Computed values

* Cu (Fm-3m), interstitial B paired with interstitial N, 108-atom host supercell, solutes separated by 2.87 Å, 2 host atoms adjacent to both, 6 copper atoms around B and 6 around N: PBEsol on rescaled r2SCAN geometries (remark: not checked against measurements; the lone B has another site of nearly the same energy) binding energy (positive for attraction) -0.242 eV